DFT results

1. IrSi (space group Pnma), P bound to the Ir vacancy: RPBE on rescaled r2SCAN geometries (remark: not checked against measurements; the lowest interstitial has a host atom off its site, which may take a high barrier to reach; in the undisturbed crystal it would dissolve less, bind to vacancies more strongly and perhaps move faster) log₁₀(N_vac/N_host) for a trapped P fraction of 0.5 at T = 100 °C -24.1, log₁₀(N_vac/N_host) for a trapped P fraction of 0.5 at T = 400 °C -13.2, log₁₀(N_vac/N_host) for a trapped P fraction of 0.5 at T = 800 °C -8.2
2. WC (space group P-6m2), P trapped at a vacancy of C: RPBE on rescaled r2SCAN geometries (remark: not checked against measurements; the small cell strains the interstitial, raising its energy) log₁₀(N_vac/N_host) for a trapped P fraction of 0.5 at T = 100 °C -93.7, log₁₀(N_vac/N_host) for a trapped P fraction of 0.5 at T = 400 °C -51.7, log₁₀(N_vac/N_host) for a trapped P fraction of 0.5 at T = 800 °C -32.2